1. CoF3 (Pm-3m): MACE-MPA-0 (machine-learned potential) total energy with respect to the R3̄c structure 15.12 meV atom⁻¹
2. rhombohedral Zn₃InAlO₆ (R3m), (0001) plane strained biaxially by +2%: PBE volume per atom 12 A^3/atom
3. monoclinic LaYO₃ (P2₁/m): PBE computed energy band gap 4.0 eV
4. trigonal SnSi₅C₆ (P3m1), under uniaxial strain of +3% in the [0001] direction: GFN1-xTB (tight binding) volume per atom 12 A^3/atom
5. orthorhombic LaScO₃, (001) plane strained biaxially by +1%: PET-OMat-S (machine-learned potential) energy difference ΔE with respect to the unstrained lattice 2.129 meV atom⁻¹, mean in-plane stress (negative in compression) 2.490 GPa
6. orthorhombic Ga₃Al₃N₄As₂ (Pmm2): PET-OMat-S (machine-learned potential) (remark: without LO-TO splitting) highest-frequency Γ mode without LO–TO splitting 604 cm⁻¹
7. C11b MoSi₂: PET-OMAD-S (machine-learned potential) bulk elastic modulus 201 GPa [experiment: bulk modulus = 191.8 GPa (tetragonal, about 95% dense, 5.991 g/cc)]
8. hexagonal GaAl₂N₃ (P6₃mc): PBE+D3(BJ) (remark: doubtful: it includes the strain energy of another functional's geometry) energy measured from that of the P3m1 ordering with an unlike-pair fraction of 17% 1.012 meV atom⁻¹
9. ordered Zr₀.₇₅Ti₀.₂₅S₂, two-dimensional crystal, in the HfZr₃S₈ lattice: r²SCAN electron affinity (EA) 5.6 eV
10. trigonal K₂Sb₂Al₂O₇ (P3̄m1), shear strain of +2.4% between the [11̄00] and [0001] directions: r²SCAN+D3(BJ)-ATM computed lowest direct band-gap energy E_dir 4.010 eV
11. Ta2O5 (Cmmm), -3.6% biaxial strain in the (001) plane, other dimensions held: HSE06@PBE computed energy band gap 4.0 eV [experiment: unstrained Ta2O5 (phase not stated): band gap = 3.9 eV]
12. monoclinic ordered GaSe₀.₆₂₅S₀.₃₇₅ (Cm), -3.6% (100) biaxial strain, out-of-plane dimension fixed: HSE06@PBE computed lowest direct band-gap energy E_dir 2.259 eV
13. InAlO3 (R3c): RPBE computed energy band gap 2.6 eV
14. monoclinic Ba₂Mn₃O₅ (C2/m): PBE+U a 5.686 Å, lattice parameter b 19.42 Å, c-axis length 3.634 Å, cell angle beta (conventional cell) 129.4 deg
15. δ-AuSn: PBEsol lowest ω_opt(Γ) (< 0 if imaginary) 53.75 cm⁻¹
16. hexagonal HfNb₂Mo₃N₆ (P6̄m2), 0% unlike-species pairs, P6̄m2 ordering: PET-OMAD-S (machine-learned potential) total energy with respect to the P3m1-ordered phase -5.089 meV atom⁻¹